At the optB88-vdW level, MoSSe (P-6m2) (remark: doubtful: it includes the strain energy of another functional's geometry) shows a heat of formation of -0.83 eV per atom.
According to DFT (r2SCAN), IrO4Rh (Cmmm, No. 65) ([100], [001] shear strain component = +2.25%) has a mean NN distance of 1.957 Å, a min. O–1NN distance of 1.939 Å and a longest O bond length in the first coordination shell of 2.004 Å.
According to DFT-PBEsol, B4C4ScSr (P4/m, No. 83) (under uniaxial strain of -1% in the [110] direction) has a calculated band gap of 0.00 eV.
According to DFT (LDA), Br2ClIn3 (P-6m2, No. 187) (remark: doubtful) has a conduction-band effective mass of 0.38 m_e.